Calculated properties

| Compound | System | Theory | Remark | A_iso(⁹⁵Mo) [MHz] | Molybdenum-95 axial hyperfine coupling b (A∥ = a + 2b) [MHz] |
|---|---|---|---|---|---|
| 4H-SiC | molybdenum-for-silicon substitution, 4H polytype, charge -1, spin 3/2, on the quasi-cubic site of Si, about Cs symmetry, nucleus: Mo with 4 C at 2.05 to 2.09 Å, part of the defect and with the most spin | PBEsol on HSE06 geometries | transition-metal guests' couplings missed their lab check; the orbital term is left out, and may be large | 26.9 | -5.43 |